DFT results

reaction HCOOH* → HCO* + OH* on Ru(0001) precovered with 1.3 dmpd per nm², 1.59 nm² cell, dmpd: 2,4-dimethylpentadienyl; optB88-vdW//rev-vdW-DF2 (remark: the same calculation in rev-vdW-DF2 missed its lab check on clean surfaces' barriers; the clean surface's cell may differ in width); energy of the transition state less that on the clean surface, both relative to the gas -0.04 eV
the reaction HCOOH* → HCO* + OH* on Rh(211) precovered with 1.7 (MeCp) per nm², 1.78 nm² cell; rev-vdW-DF2 (remark: this method missed its lab check on clean surfaces' barriers; the layer has a lower arrangement that the search missed; the clean surface's cell may differ in width); energy of the transition state less that on the clean surface, both relative to the gas -0.13 eV
SiHCl3(ad) → SiHCl2(ad) + Cl(ad) on NiSi(111) (Ni/Si-terminated) with dmap precoverage 1.9 nm⁻², 1.54 nm² cell, dmap: 1-dimethylamino-2-propoxide; RPBE//rev-vdW-DF2 (remark: the layer has a lower arrangement that the search missed; the clean surface was searched harder than the layer; the saddle is mainly another motion than the bond's breaking; the clean surface's cell may differ in width); energy of the transition state less that on the clean surface, both relative to the gas 0.26 eV